Crystal	Symmetry	Case	Functional	Remark	Result	experiment
orthorhombic lanthanum cuprate	-	Cr<sub>Cu</sub> center, 1 in 4	r2SCAN+rVV10	-	electronic DOS in a window of about ±0.4 eV centered on the Fermi energy 0.073 states/eV per atom; spin polarization near E<sub>F</sub> 5.11 %; cell spin magnetic moment 3.001 μB; maximum atom-resolved spin moment 2.459 μB	-
BiAlO3	-	(100) film, about 8 Å thick (on the ordered crystal's own axes)	HSEsol	-	E<sub>vac</sub> − E<sub>VBM</sub> 6.24 eV	-
intermetallic Ta<sub>2</sub>RuCo<sub>3</sub>	P6<sub>3</sub>/mmc	-	PBEsol+DMFT	-	maximum dynamically screened moment of a d shell in the paramagnetic state 0.256 μB; maximum equal-time d-shell moment 1.517 μB	-
intermetallic Sc<sub>4</sub>IrCu<sub>2</sub>Al	R-3m	-	PBEsol	-	bulk modulus B 107 GPa	-
Ca2Au3Ga4Al	C222	In substituting for Ga (site 2 of 3), 1 in 12	r2SCAN+SOC	doubtful: it includes the strain energy of another functional's geometry	ΔE<sub>sub</sub> 0.16 eV	-
intermetallic GdPdIn	P31m	neutral Va<sub>In</sub> center, 27-atom cell	PBEsol	-	electronic DOS in a window of about ±0.4 eV centered on the Fermi energy 0.888 states/eV per atom; spin polarization near E<sub>F</sub> -27.02 %; cell spin magnetic moment 64.44 μB; maximum atom-resolved spin moment 7.030 μB	-
ST12 germanium	-	-	r²SCAN	-	unit-cell edge length a 5.943 Å; unit cell dimension c 7.127 Å	a = 5.93, c = 6.98 Å (γ, tP12, metastable, decompressed from β-Ge)
intermetallic HfCrRuAl	F-43m	neutral Va<sub>Al</sub> center, 32-atom cell	HSE06	doubtful: the moment doesn't fit the electron count, so bands are partly filled on this k-mesh	calculated highest occupied to lowest unoccupied eigenvalue gap 0.000 eV; cell spin magnetic moment 25.5 μB; maximum atom-resolved spin moment 3.522 μB	-
intermetallic CaRhSn<sub>2</sub>	Cmcm	(0 0 1) surface plane, 11.2 Å film	LDA	-	calculated band gap 0.00 eV	-
barium metaniobate	C2/m	neutral Va<sub>Nb</sub> center, 27-atom cell, from the pure elements	r2SCAN+D3(BJ)	doubtful: it includes the strain energy of another functional's geometry	energy of formation 13.73 eV	-
calcium ruthenium silver oxide (Ca<sub>2</sub>RuAgO<sub>6</sub>)	R3	K<sub>Ca</sub> center (site 1 of 2), 1 in 14	PBEsol	doubtful: it includes the strain energy of another functional's geometry	ΔE<sub>sub</sub> 4.00 eV	-
InAsS<sub>3</sub>	Pnma	Sb<sub>As</sub> center, 1 in 8	LDA	doubtful: it includes the strain energy of another functional's geometry	ΔE<sub>sub</sub> -0.44 eV	-